Computed values

the aqueous cleavage of the Si-Si bond of SiH(NH2)2-SiH3 (a cluster model of silicon-rich nitride) by water (3 further explicit waters, in pure water, associative path) was studied in LC-ωPBE-D3(BJ)/SMD//B3LYP-D4 (remark: this method missed its lab check), where its Gibbs energy of the third intermediate relative to the separated reactants (adduct, 25 °C) equals -23.3 kJ/mol, its Gibbs energy of the fourth transition state relative to the separated reactants (Si-Si breaks, 25 °C) equals 16.1 kJ/mol, its Gibbs energy of the fourth intermediate relative to the separated reactants (with the bond broken and a new group on the center, 25 °C) equals -18.1 kJ/mol, its Gibbs energy of the fifth transition state relative to the separated reactants (H transfer, 25 °C) equals -13.6 kJ/mol and its Gibbs energy of the product complex relative to the separated reactants (25 °C) equals -119.0 kJ/mol.